Simulation summary

We ran r²SCAN on tetragonal PaBO4 (space group I41/a, tetragonal) and found that its formation enthalpy is -3.2 eV/atom.